DFT results

At the r²SCAN+U level, Ni2ZnF6 (P42/mnm, no. 136) shows a mean atomic volume of 11.3 Å^3/atom.